[r²SCAN] a Ga dangling bond (backed by three N) with Zn in place of the Ga near the interface of Si3N4 on the polar faces of Al0.25Ga0.75N, 0.6 Å into the Al0.25Ga0.75N from interface 1, the metal face, (0001), of Al0.25Ga0.75N against Si3N4 (remark: one site in one model; not checked against measurements): passivation reaction energy (negative if exothermic) exchanging atoms with hcp Zn and α-Ga (Fermi level at mid-gap of Al0.25Ga0.75N) = 0.32 eV